Calculated properties

CeIrSi3 (I4mm) by r2SCAN meta-GGA → G-modulus 71 GPa, tensile modulus 180 GPa
VTi2C3 (#71) by r2SCAN meta-GGA → volume per atom 9.7 A^3/atom